Calculated properties

| Formula | System | Functional | Remark | Result |
|---|---|---|---|---|
| a 5-layer stack of BN in Ab Ca Ac Ba Ab stacking | sites lettered from the bottom, anions in capitals | rev-vdW-DF2 with spin-orbit coupling | not checked against measurements | site-averaged electrostatic potential difference φ_2 − φ_1 (layers indexed bottom to top) -105.1 mV; site-averaged electrostatic potential difference φ_3 − φ_2 (layers indexed bottom to top) -5.2 mV; site-averaged electrostatic potential difference φ_4 − φ_3 (layers indexed bottom to top) -138.0 mV; site-averaged electrostatic potential difference φ_5 − φ_4 (layers indexed bottom to top) -30.8 mV |
| 5-layer stack of WSe2 in AbA BaB CbC BaB AbA stacking | sites lettered from the bottom, anions in capitals | r²SCAN+rVV10 | not checked against measurements | site-averaged electrostatic potential difference φ_2 − φ_1 (layers indexed bottom to top) 7.9 mV; interlayer electron transfer from layer 1 up to layer 2 -0.08 ×10¹² cm⁻²; site-averaged electrostatic potential difference φ_3 − φ_2 (layers indexed bottom to top) 47.2 mV; interlayer electron transfer from layer 2 up to layer 3 -1.46 ×10¹² cm⁻²; site-averaged electrostatic potential difference φ_4 − φ_3 (layers indexed bottom to top) -47.2 mV; interlayer electron transfer from layer 3 up to layer 4 1.46 ×10¹² cm⁻² |
| 3-monolayer-thick WS2 film stacked AbA/BcB/CbC from bottom to top | sites lettered from the bottom, anions in capitals | optB86b-vdW | not checked against measurements | site-averaged electrostatic potential difference φ_2 − φ_1 (layers indexed bottom to top) -49.6 mV; site-averaged electrostatic potential difference φ_3 − φ_2 (layers indexed bottom to top) -7.8 mV |
| 5-layer stack of MoS2 in AbA BcB CbC AcA CaC stacking | sites lettered from the bottom, anions in capitals | rev-vdW-DF2 | not checked against measurements | site-averaged electrostatic potential difference φ_2 − φ_1 (layers indexed bottom to top) -53.1 mV; site-averaged electrostatic potential difference φ_3 − φ_2 (layers indexed bottom to top) 0.0 mV; site-averaged electrostatic potential difference φ_4 − φ_3 (layers indexed bottom to top) 61.8 mV; site-averaged electrostatic potential difference φ_5 − φ_4 (layers indexed bottom to top) -9.0 mV |